WGe₂ in I4/mmm, Sb at the W position (SbW), 1 out of 9 by r2SCAN+SOC → density of states within about 0.4 eV of the Fermi level 0.283 states/eV per atom